First-principles data

HISS gives a regular As–As bond with an extra Cl near the interface of As-terminated In0.5Ga0.5As(001) capped by Al2O3 (1.2 Å inside the In0.5Ga0.5As from interface 1, where its top As-terminated (001) surface meets Al2O3) (remark: one site in one model; the passivant doesn't stay bonded at the defect; includes a wider rearrangement of the stack; not checked against measurements) a dissociation energy for release of a free Cl atom, defect charge q = 0 in both initial and final states of 3.02 eV, a binding energy (BE) relative to gas-phase atomic Cl (EF − E_VBM = 0 in In0.5Ga0.5As, positive means bound) of 2.96 eV, a binding energy relative to an isolated Cl atom with the Fermi level at midgap of In0.5Ga0.5As (positive = bound) of 3.17 eV and an E_bind(Cl) (isolated-atom reference, exothermic positive, EF = E_CBM of In0.5Ga0.5As) of 3.58 eV.
HISS gives an O vacancy with added Cl near the interface of Al2SiO5 on GaN(0001) (0.8 Å into the amorphous Al2SiO5 from interface 1, the Ga face, (0001), of GaN against Al2SiO5) (remark: one site in one model; a lower structure may be missing; not checked against measurements) a binding energy (BE) relative to gas-phase atomic Cl (EF − E_VBM = 0 in GaN, positive means bound) of 0.77 eV and a binding energy relative to an isolated Cl atom with the Fermi level at midgap of GaN (positive = bound) of 2.80 eV.